- Ni2SbTe2 in P63/mmc, r2SCAN structure: HSE06 (remark: without dispersion, so weakly bound layers or chains may lie too far apart) specific Sharvin conductance, (0001) plane 0.158 ×10¹⁵ S/m², specific Sharvin conductance, (10-10) plane 0.403 ×10¹⁵ S/m², specific Sharvin conductance, (11-20) plane 0.402 ×10¹⁵ S/m², specific Sharvin conductance, (10-11) plane 0.396 ×10¹⁵ S/m²
- YCuSi in P63/mmc, r2SCAN structure: HSE06 specific Sharvin conductance, (0001) plane 0.145 ×10¹⁵ S/m², specific Sharvin conductance, (10-10) plane 0.262 ×10¹⁵ S/m², specific Sharvin conductance, (11-20) plane 0.266 ×10¹⁵ S/m², specific Sharvin conductance, (10-11) plane 0.247 ×10¹⁵ S/m²
- LiHg3 in P63/mmc, hexagonal, r2SCAN lattice parameters and atomic positions: PBEsol specific Sharvin conductance, (0001) plane 0.649 ×10¹⁵ S/m², specific Sharvin conductance, (10-10) plane 0.512 ×10¹⁵ S/m², specific Sharvin conductance, (11-20) plane 0.529 ×10¹⁵ S/m², specific Sharvin conductance, (10-11) plane 0.620 ×10¹⁵ S/m²
- L21 Ni2HfAl: PBEsol (remark: not checked against measurements) specific Sharvin conductance, (001) plane 0.707 ×10¹⁵ S/m², specific Sharvin conductance, (110) plane 0.806 ×10¹⁵ S/m², specific Sharvin conductance, (111) plane 0.873 ×10¹⁵ S/m², direction-averaged specific Sharvin conductance 0.808 ×10¹⁵ S/m²
- K2Au3 in Immm, orthorhombic, r2SCAN-optimized geometry with lattice parameters a < b < c: HSE06 specific Sharvin conductance, (111) plane 0.325 ×10¹⁵ S/m²
- B2 RuGa in Pm-3m: PBEsol (remark: not checked against measurements) specific Sharvin conductance, (001) plane 1.27 ×10¹⁵ S/m², specific Sharvin conductance, (110) plane 1.33 ×10¹⁵ S/m², specific Sharvin conductance, (111) plane 1.33 ×10¹⁵ S/m², direction-averaged specific Sharvin conductance 1.32 ×10¹⁵ S/m²
- Chevrel-phase YMo6S8, r2SCAN lattice parameters and atomic positions: r2SCAN specific Sharvin conductance, (0001) plane 0.249 ×10¹⁵ S/m², specific Sharvin conductance, (10-10) plane 0.0959 ×10¹⁵ S/m², specific Sharvin conductance, (11-20) plane 0.0957 ×10¹⁵ S/m², specific Sharvin conductance, (10-11) plane 0.163 ×10¹⁵ S/m²
- PdBi in P63/mmc, hexagonal: LAK (remark: not checked against measurements) specific Sharvin conductance, (0001) plane 0.704 ×10¹⁵ S/m², specific Sharvin conductance, (10-10) plane 0.734 ×10¹⁵ S/m², specific Sharvin conductance, (11-20) plane 0.761 ×10¹⁵ S/m², specific Sharvin conductance, (10-11) plane 0.717 ×10¹⁵ S/m², direction-averaged specific Sharvin conductance 0.716 ×10¹⁵ S/m²
- L12 ScPt3, r2SCAN lattice parameters and atomic positions: PBEsol specific Sharvin conductance, (001) plane 0.714 ×10¹⁵ S/m², specific Sharvin conductance, (110) plane 0.720 ×10¹⁵ S/m², specific Sharvin conductance, (111) plane 0.754 ×10¹⁵ S/m²
- BaPd in Cmcm, orthorhombic, crystal structure from r2SCAN, cell edges a, c, b in order of increasing length: HSE06 (remark: this method found a gap on its coarse mesh, which may be false) specific Sharvin conductance, (111) plane 0.0806 ×10¹⁵ S/m²
- rock-salt zirconium monoarsenide, r2SCAN lattice parameters and atomic positions: LAK (remark: the lattice has imaginary phonons at 295 K in one or more functionals) specific Sharvin conductance, (001) plane 0.638 ×10¹⁵ S/m², specific Sharvin conductance, (110) plane 0.731 ×10¹⁵ S/m², specific Sharvin conductance, (111) plane 0.775 ×10¹⁵ S/m²
- LaOs2Si2 in I4/mmm, tetragonal: HSE06 (remark: not checked against measurements) specific Sharvin conductance, (001) plane 0.617 ×10¹⁵ S/m², specific Sharvin conductance, (100) plane 0.352 ×10¹⁵ S/m², specific Sharvin conductance, (110) plane 0.357 ×10¹⁵ S/m², specific Sharvin conductance, (101) plane 0.404 ×10¹⁵ S/m², specific Sharvin conductance, (111) plane 0.367 ×10¹⁵ S/m², direction-averaged specific Sharvin conductance 0.448 ×10¹⁵ S/m²
- Heusler Pd2HfAl in Fm-3m: PBEsol (remark: not checked against measurements; the lattice has imaginary phonons at 295 K in one or more functionals) specific Sharvin conductance, (001) plane 0.608 ×10¹⁵ S/m², specific Sharvin conductance, (110) plane 0.688 ×10¹⁵ S/m², specific Sharvin conductance, (111) plane 0.742 ×10¹⁵ S/m², direction-averaged specific Sharvin conductance 0.689 ×10¹⁵ S/m²
- ZrCuGe in Pnma, orthorhombic, after r2SCAN structural relaxation, unit cell with b < a < c: LAK specific Sharvin conductance, (001) plane 0.311 ×10¹⁵ S/m², specific Sharvin conductance, (100) plane 0.455 ×10¹⁵ S/m², specific Sharvin conductance, (010) plane 0.337 ×10¹⁵ S/m², specific Sharvin conductance, (110) plane 0.361 ×10¹⁵ S/m², specific Sharvin conductance, (101) plane 0.421 ×10¹⁵ S/m², specific Sharvin conductance, (011) plane 0.334 ×10¹⁵ S/m²
- cubic Laves phase LaOs2, r2SCAN lattice parameters and atomic positions: r2SCAN specific Sharvin conductance, (001) plane 0.684 ×10¹⁵ S/m², specific Sharvin conductance, (110) plane 0.685 ×10¹⁵ S/m², specific Sharvin conductance, (111) plane 0.689 ×10¹⁵ S/m²
- rubidium hexabromoantimonate(IV) (Rb2SbBr6) in Fm-3m, cubic, r2SCAN lattice parameters and atomic positions: PBEsol (remark: without dispersion, so weakly bound layers or chains may lie too far apart) specific Sharvin conductance, (001) plane 0.102 ×10¹⁵ S/m², specific Sharvin conductance, (110) plane 0.117 ×10¹⁵ S/m², specific Sharvin conductance, (111) plane 0.122 ×10¹⁵ S/m²
- Ca3Pd in Pnma, orthorhombic, r2SCAN-relaxed structure, c < a < b: LAK specific Sharvin conductance, (111) plane 0.293 ×10¹⁵ S/m²
- Y3Ge4 in Cmcm, r2SCAN structure, axes a < b < c: r²SCAN with spin–orbit coupling specific Sharvin conductance, (111) plane 0.279 ×10¹⁵ S/m²
- SrMgIn3 in I-4m2, r2SCAN structure: r2SCAN specific Sharvin conductance, (001) plane 0.217 ×10¹⁵ S/m², specific Sharvin conductance, (100) plane 0.322 ×10¹⁵ S/m², specific Sharvin conductance, (110) plane 0.352 ×10¹⁵ S/m², specific Sharvin conductance, (101) plane 0.312 ×10¹⁵ S/m², specific Sharvin conductance, (111) plane 0.343 ×10¹⁵ S/m²
- La7Ni3 in P63mc, r2SCAN structure: LAK specific Sharvin conductance, (0001) plane 0.273 ×10¹⁵ S/m², specific Sharvin conductance, (10-10) plane 0.210 ×10¹⁵ S/m², specific Sharvin conductance, (11-20) plane 0.211 ×10¹⁵ S/m², specific Sharvin conductance, (10-11) plane 0.253 ×10¹⁵ S/m²
- Ca3Ga5 in Cmcm, orthorhombic, r2SCAN-optimized geometry with lattice parameters a < b < c: PBEsol specific Sharvin conductance, (001) plane 0.198 ×10¹⁵ S/m², specific Sharvin conductance, (100) plane 0.338 ×10¹⁵ S/m², specific Sharvin conductance, (010) plane 0.169 ×10¹⁵ S/m², specific Sharvin conductance, (110) plane 0.319 ×10¹⁵ S/m², specific Sharvin conductance, (101) plane 0.329 ×10¹⁵ S/m², specific Sharvin conductance, (011) plane 0.181 ×10¹⁵ S/m²
- KCu4S3 in P4/mmm, tetragonal, r2SCAN lattice parameters and atomic positions: HSE06 specific Sharvin conductance, (001) plane 0.0952 ×10¹⁵ S/m², specific Sharvin conductance, (100) plane 0.304 ×10¹⁵ S/m², specific Sharvin conductance, (110) plane 0.284 ×10¹⁵ S/m², specific Sharvin conductance, (101) plane 0.290 ×10¹⁵ S/m², specific Sharvin conductance, (111) plane 0.277 ×10¹⁵ S/m²
- HfIrGe in Pnma, r2SCAN structure, axes b < a < c: PBEsol specific Sharvin conductance, (001) plane 0.445 ×10¹⁵ S/m², specific Sharvin conductance, (100) plane 0.362 ×10¹⁵ S/m², specific Sharvin conductance, (010) plane 0.372 ×10¹⁵ S/m², specific Sharvin conductance, (110) plane 0.363 ×10¹⁵ S/m², specific Sharvin conductance, (101) plane 0.414 ×10¹⁵ S/m², specific Sharvin conductance, (011) plane 0.409 ×10¹⁵ S/m²
- ThCr2Si2-type BaRh2As2, r2SCAN lattice parameters and atomic positions: LAK specific Sharvin conductance, (001) plane 0.427 ×10¹⁵ S/m², specific Sharvin conductance, (100) plane 0.513 ×10¹⁵ S/m², specific Sharvin conductance, (110) plane 0.539 ×10¹⁵ S/m², specific Sharvin conductance, (101) plane 0.517 ×10¹⁵ S/m², specific Sharvin conductance, (111) plane 0.539 ×10¹⁵ S/m²